First-principles data

formula  case  functional  remark  result
reaction Mo((CH3)3CN)2Cl2* → Mo(CH3C(CH2)(CH3)N)((CH3)3CN)Cl2* + H* on Mo(110) precovered with 6.8 N per nm²  1.75 nm² cell  harmonic transition-state theory on r²SCAN+rVV10//rev-vdW-DF2  the same calculation in rev-vdW-DF2 missed its lab check on clean surfaces' barriers; the surface itself rearranges; the layer rearranges into a higher form than its reference, and a lower one may exist  log10(k_rev/s⁻¹) at 300 °C, per site at unit coverages 0.2; decadic logarithm of the reactive sticking coefficient at 300 °C in the absence of blocking by the layer 0.0
H2O adsorbed on GaN(0001), with H on three in four of the top Ga atoms  coverage 0.95 per nm², intact  r²SCAN+rVV10  the slab has an unscreened polarization field  Bader charge on the adsorbate (net, positive for electron loss) 0.05 e; E_vac(after adsorption) − E_vac(before adsorption) -0.54 eV
HfO2(-111) (monoclinic, clean surface)  ordered monolayer of the sulfonic acid C18H38O3S (R-SO3H → RSO3* + H*, R = octadecyl, H* on a surface anion)  rev-vdW-DF2  this kind of calculation missed its lab check  surface coverage giving the lowest energy per molecule, out of 2.29 and 4.58 2.29 molecules/nm²
CH3Cl on the γ-TiAl(110) surface terminated by Al  -  rev-vdW-DF2  this method missed its lab check on binding energies  ΔG of adsorption at 200 °C and a pressure of 10 Pa, harmonic adsorbate model 0.69 eV; ΔG of adsorption at 300 °C and a pressure of 10 Pa, harmonic adsorbate model 0.89 eV; ΔG of adsorption at 400 °C and a pressure of 10 Pa, harmonic adsorbate model 1.09 eV